formula, symmetry, case, method, remark, result
alpha-lithium gallate, -, uniaxially strained by -1.5% along [0001], PBE+D3(BJ), without LO-TO splitting, highest zone-center phonon 569 cm⁻¹
AlB2-type TaB2, P6/mmm, at 6 GPa, GGA-PBEsol, -, density of states within about 0.2 eV of the Fermi level 0.325 states/eV per atom; mean Fermi velocity 9.005 10⁵ m/s